DFT-HSE06 run on rhombohedral RuRh4 (space group R-3m) finished: average DOS within approximately ±0.2 eV of the Fermi level = 0.872 states/eV per atom
DFT-r2SCAN run on hexagonal HfPtGe (space group P-62m) finished: average DOS within approximately ±0.2 eV of the Fermi level = 0.335 states/eV per atom
optB86b-vdW run on ZrAgAl, slab model of the (001) surface, around 11 Å in thickness, indices relative to the ordered structure's axes, outermost Ag exchanged for Hg finished: average DOS within approximately ±0.2 eV of the Fermi level = 0.575 states/eV per atom
DFT-r2SCAN run on YScPd2 (space group P4/mmm), (110) surface, 4.7 Å film (remark: doubtful) finished: average DOS within approximately ±0.2 eV of the Fermi level = 0.782 states/eV per atom
DFT-PBEsol run on (100) tetragonal Hf4NbC5 surface (space group I4/m), 14.5 Å slab finished: average DOS within approximately ±0.2 eV of the Fermi level = 0.225 states/eV per atom
r2SCAN+SOC run on (001) cubic Y2C surface (space group Fd-3m), 12.8 Å slab finished: average DOS within approximately ±0.2 eV of the Fermi level = 0.664 states/eV per atom
WC run on HfIn2, (010) film, about 14 Å thick, with Sn for the outermost In finished: average DOS within approximately ±0.2 eV of the Fermi level = 0.477 states/eV per atom
DFT-PBEsol run on (11-20) rhombohedral HfPd4Al3 surface (space group R-3m), 11.0 Å slab finished: average DOS within approximately ±0.2 eV of the Fermi level = 0.475 states/eV per atom
DFT-HSE06 run on La3Ag2Al4, slab model of the (001) surface, ca. 8 Å thick, in the ordered crystal's own setting finished: average DOS within approximately ±0.2 eV of the Fermi level = 0.332 states/eV per atom
r2SCAN+rVV10 run on rhombohedral Ag7Cu2 (space group R-3) finished: average DOS within approximately ±0.2 eV of the Fermi level = 0.256 states/eV per atom
DFT-r2SCAN run on La2PdAl6, slab model of the (10-10) surface, around 10 Å in thickness, indices relative to the ordered structure's axes, outermost Al exchanged for Zn finished: average DOS within approximately ±0.2 eV of the Fermi level = 0.530 states/eV per atom
DFT-HSE06 run on (110) cubic CaLaAuZn surface (space group F-43m), 7.7 Å slab finished: average DOS within approximately ±0.2 eV of the Fermi level = 0.759 states/eV per atom
r2SCAN+SOC run on (001) orthorhombic MoSi2 surface (space group Pnma), 4.2 Å slab finished: average DOS within approximately ±0.2 eV of the Fermi level = 0.327 states/eV per atom
DFT-PBEsol run on Ga (space group Cmcm), (010) surface, 8.0 Å film finished: average DOS within approximately ±0.2 eV of the Fermi level = 0.494 states/eV per atom
N12 run on (11-20) hexagonal Ta3NbC2N2 surface (space group P-6m2), 7.4 Å slab finished: average DOS within approximately ±0.2 eV of the Fermi level = 0.614 states/eV per atom
DFT-HSE06 run on (110) tetragonal TiNiAl2 surface (space group P4/mmm), 8.0 Å slab finished: average DOS within approximately ±0.2 eV of the Fermi level = 0.475 states/eV per atom
DFT-HSE06 run on (110) tetragonal Y3Au2Zn surface (space group P4/mmm), 10.1 Å slab finished: average DOS within approximately ±0.2 eV of the Fermi level = 0.623 states/eV per atom
r2SCAN+rVV10 run on (100) tetragonal Nb2Fe surface (space group I4/mmm), 7.8 Å slab finished: average DOS within approximately ±0.2 eV of the Fermi level = 0.982 states/eV per atom, spin polarization ratio near the Fermi energy = 8.94 %, highest spin magnetic moment among all atomic sites = 2.886 μ_B
DFT-PBEsol run on Hf2NiZnN (space group P4/nmm), (100) surface, 11.9 Å film finished: average DOS within approximately ±0.2 eV of the Fermi level = 0.500 states/eV per atom
DFT-r2SCAN run on Au6Ag5Cu (space group Immm), (001) surface, 12.1 Å film (remark: doubtful) finished: average DOS within approximately ±0.2 eV of the Fermi level = 0.286 states/eV per atom
rev-vdW-DF2 run on rhombohedral Ru2PtNiAl4 (space group R-3m) finished: average DOS within approximately ±0.2 eV of the Fermi level = 0.399 states/eV per atom
DFT (LDA) run on (001) orthorhombic MoAl2 surface (space group Cmcm), 5.5 Å slab finished: average DOS within approximately ±0.2 eV of the Fermi level = 0.976 states/eV per atom
DFT-PBEsol run on (100) orthorhombic ScIrGa surface (space group Pnma), 6.3 Å slab finished: average DOS within approximately ±0.2 eV of the Fermi level = 0.627 states/eV per atom
DFT-r2SCAN run on Nb2IrAl3, (10-10) film, about 9 Å thick (on the ordered crystal's own axes), with Cu for the outermost Al finished: average DOS within approximately ±0.2 eV of the Fermi level = 0.441 states/eV per atom
optB88-vdW run on (110) tetragonal Mg3Ir2Ag surface (space group P4/mmm), 4.5 Å slab (remark: doubtful) finished: average DOS within approximately ±0.2 eV of the Fermi level = 0.910 states/eV per atom
WC run on (110) tetragonal FePt4Ni4 surface (space group I4/mmm), 11.1 Å slab finished: average DOS within approximately ±0.2 eV of the Fermi level = 1.047 states/eV per atom, spin polarization ratio near the Fermi energy = -48.62 %, highest spin magnetic moment among all atomic sites = 2.970 μ_B
DFT-HSE06 run on tetragonal FeCo5Al4 (space group P4/mmm) finished: average DOS within approximately ±0.2 eV of the Fermi level = 0.165 states/eV per atom, spin polarization ratio near the Fermi energy = 17.34 %, highest spin magnetic moment among all atomic sites = 3.233 μ_B
HISS run on TaFePt2 (space group I4/mmm), (100) surface, 5.7 Å film finished: average DOS within approximately ±0.2 eV of the Fermi level = 0.378 states/eV per atom, spin polarization ratio near the Fermi energy = 6.27 %, highest spin magnetic moment among all atomic sites = 3.643 μ_B
HSEsol run on (110) tetragonal VPt8 surface (space group I4/mmm), 5.9 Å slab finished: average DOS within approximately ±0.2 eV of the Fermi level = 0.555 states/eV per atom
r2SCAN+D3(BJ)-ATM run on (100) orthorhombic Sc2Se surface (space group Pnma), 3.6 Å slab finished: average DOS within approximately ±0.2 eV of the Fermi level = 1.341 states/eV per atom
DFT (LDA) run on BaGa2Ge2 (space group P-3m1) finished: average DOS within approximately ±0.2 eV of the Fermi level = 0.232 states/eV per atom
DFT-PBEsol run on orthorhombic Au2InSn (space group Pmmn) finished: average DOS within approximately ±0.2 eV of the Fermi level = 0.334 states/eV per atom, polycrystalline shear modulus in the Voigt-Reuss-Hill approximation = 21.90 GPa, isotropic Young's modulus in the Voigt–Reuss–Hill (VRH) scheme = 60.88 GPa, VRH Poisson's ratio = 0.390, aggregate compressional wave velocity V_P = 3.204 km s⁻¹, transverse sound velocity v_t of the polycrystalline aggregate = 1.362 km s⁻¹